Nb2WCN2 (space group Amm2), (010) surface, 7.3 Å film | SevenNet-l3i5 (machine-learned potential) | surface energy σ 2.3 J m-2
LiAg₂(0001) slab (space group No. 164), 13.7 Å thick film | PBEsol | surface energy σ 1.0 J m-2
MnFeNi₂(1 0 0) slab (space group No. 119), 7.1 Å thick film | PBEsol (remark: doubtful: it includes the strain energy of another functional's geometry) | surface energy σ 2.8 J m-2
TiTaSi₄(1 1 0) slab (space group No. 22), 8.3 Å thick film | LDA (remark: doubtful: it includes the strain energy of another functional's geometry) | surface energy σ 2.9 J m-2